[r²SCAN] Al3BO6 [No. 31]: theoretical band gap = 6.60 eV